Simulation summary

DFT-r2SCAN gives Sn [R-3m] a density of states within about 0.2 eV of the Fermi level of 0.524 states/eV per atom, a mean Fermi velocity of 13.30 10⁵ m/s, an elastic constant C11 of 47.29 GPa, an elastic constant C12 of 55.51 GPa, an elastic constant C13 of 45.28 GPa and an elastic constant C33 of 74.58 GPa.

revTPSS gives MoO₂PSr [P4/mmm, #123] (at p = 8 GPa) a density of states within about 0.2 eV of the Fermi level of 0.306 states/eV per atom.

DFT-PBEsol gives Cr₉W₄ [R3̄m, #166] ((0001)-plane biaxial strain: -1.6%) a density of states within about 0.4 eV of the Fermi level of 1.094 states/eV per atom, an energy relative to the unstrained cell of 10.88 meV/atom and a mean in-plane stress, positive in tension of -8.751 GPa.

GLLB-SC gives O₇SrTi₃ [P2₁/m, #11] a calculated band gap of 4.34 eV.